Crystal & Symmetry & Case & Functional & Result \\
\hline
Fe2CSe & Pmc21 & on the lattice of Fe2CTe & DFT-PBEsol & degree of spin polarisation around E$_{F}$ -47.99 %; largest on-site spin moment 1.271 Bohr magnetons \\
ReMoTe$_{4}$ & P-6m2 & - & DFT (r2SCAN) & degree of spin polarisation around E$_{F}$ 76.44 % \\